Simulation summary

| Crystal | Symmetry | System | experimental value | Method | Remark | Result |
|---|---|---|---|---|---|---|
| Fe4CoMn | Pm | - | - | PBEsol | - | DOS within ~0.2 eV of E_F 1.178 states/eV per atom; DOS spin polarization near E_F 21.12 %; largest atomic spin magnetic moment 2.388 μB |
| SnGe4S2Se3 | R3m | +2% biaxial strain in the (10-10) plane | - | PBE | - | total energy per atom referenced to zero strain 3.417 meV/atom; average in-plane stress (tensile positive) 1.113 GPa |
| KLaHf2O6 | Fm-3m | - | - | PBE | doubtful | hole eff. mass (directional harmonic avg.) 1.447 m0 |
| LaYAl2O6 | R32 | - | - | PBE | - | lattice parameter a 5.370 angstrom; c lattice constant 13.02 angstrom; crystallographic density D_x 5.788 g/cm3; average nearest-neighbor distance 2.005 angstrom; min. Al–1NN distance 1.910 angstrom; maximum distance from Al to its first-shell neighbors 1.935 angstrom |
| ordered Ge0.7Si0.3 | R3m | +3% (0001) biaxial strain | - | PET-MAD-S 1.6 (machine-learned potential) | - | total energy per atom referenced to zero strain 18.39 meV/atom; average in-plane stress (tensile positive) 4.283 GPa |
| Pb2HfSnO6 | P4/m | -2.25% biaxial strain parallel to (001), zero out-of-plane strain | - | PBEsol | - | calculated smallest direct gap 2.167 eV |
| cubic Laves phase CaAl2 | - | - | - | revPBE | - | calculated bandgap 0.0 eV |
| Na6SiWO8 | P2 | - | - | LDA | - | effective mass of electrons 3.26 m0 |
| CuPt-ordered Ga0.5Al0.5As | - | - | - | PBE | - | crystallographic density D_x 4.328 g/cm3; average nearest-neighbor distance 2.484 angstrom; lattice parameter a 4.060 angstrom; c lattice constant 19.88 angstrom; As-site bond length averaged over the 4 nearest neighbours 2.486 angstrom |
| Bi2FeAlO6 | R3 | - | - | PBE | doubtful | effective mass of electrons 8.00 m0 |
| ordered In0.5Ga1.5O3 | Cm | - | In0.5Ga1.5O3 (alloy): band gap 4.55 eV (PLD film) | revPBE+D3(BJ) | - | calculated bandgap 1.4 eV |
| Zn3SSe2 | P-3m1 | at a pressure of 3 GPa | - | LDA | - | DOS within ~0.2 eV of E_F 0.246 states/eV per atom |
| Au2Ni3Sn2 | Cm | - | - | r2SCAN | doubtful: it includes the strain energy of another functional's geometry | E_f 0.0 eV per atom |
| AlB3N2As2 | R3m | - | - | GFN1-xTB (tight binding) | - | DOS within ~0.2 eV of E_F 0.037 states/eV per atom |
| Pb5CdTe6 | C2/m | +1.5% axial strain in the [010] direction | - | PET-MAD-S 1.6 (machine-learned potential) | - | cell volume per atom 34 Å^3/atom |
| SnSiO4 | I-4m2 | - | - | LDA | - | ε(0) 17 |